[MACE-MPA-0 (machine-learned potential)] AuCuInSn (P3m1, No. 156) (remark: doubtful: the cell and its end members may not have kept one structure): AuCuSn2–AuCuIn2 mixing energy (P-3m1 endmembers as reference) = 1.911 meV/atom